Compound  Method  C–H distance in the transition state, breaking bond [Å]  Imaginary frequency of the transition state (magnitude, rigid slab) [1/cm]  net QTAIM charge on the adsorbate in the transition state [e]  ZPE(TS) − ZPE(reactant state) [eV]
the reaction C2H5* → CH3CH* + H* on N/Ti-terminated TiN(100)  rev-vdW-DF2  1.84  562  -0.12  -0.11